We ran PBEsol+DMFT on Ba2LaRuO6 (P-1) (+1% biaxial strain in the (100) plane, other dimensions held) (remark: not the ground state) and found that its largest long-lived d-shell local moment in the paramagnetic state is 2.397 μB and its maximum equal-time d-shell moment is 2.709 μB.
When HgCd3S2Se2 (R3m) is calculated with PET-MAD-S 1.6 (machine-learned potential), the ΔE_f is -0.54 eV/atom.